Simulation summary

LAK on r²SCAN geometries gives an O atom (bonded to 2 In and 1 Zn; 3.73 Å from the defect) at an O vacancy (charge 0; the missing O was bonded to 2 In and 1 Zn; nearest metals Zn at 1.7 Å, In at 1.8 Å, In at 2.3 Å, Ga at 3.2 Å and Ga at 3.2 Å) in amorphous InGaZnO4 cooled from the melt at 270 K/ps (remark: such values missed their lab check; a learned potential made the glass) a quadrupole coupling C_Q of ¹⁷O of 3.23 MHz.